Computed values

gaseous LuF2⁻, singlet, anion of: lutetium difluoride | ωB97X-D3(BJ) | distance between the central Lu atom and a coordinating F atom 1.998 Å | angle F-Lu-F 116 °